[PET-OMAD-S (machine-learned potential)] Au3In2Bi (space group No. 12) (remark: without LO-TO splitting): maximum zone-center phonon frequency (no LO-TO splitting) = 134 1/cm